Computed values

WMoSSe3 in Pmn21, orthorhombic was studied in r2SCAN+rVV10, where its volume equals 20.0 Å³/atom.
Ga5Al3P5As3 in P3m1, trigonal was studied in DFT (PBEsol) (remark: without LO-TO splitting), where its highest zone-center phonon equals 446 cm-1.
Within HSE06 hybrid DFT, Cd2SeO in Cm, monoclinic is found to have a computed band gap of 0.92 eV.
RbLiPtF6 in P312, trigonal was studied in SevenNet-0 (machine-learned potential), where its lowest optical phonon at the zone centre (negative if imaginary) equals 59.62 cm⁻¹.